Computed values

We ran rev-vdW-DF2 on Pb2InI5 (I4/mcm) and found that its D_calc is 6.53 g/cc and its decomposition energy ΔEd (compound minus competing phases) is 12 meV atom⁻¹.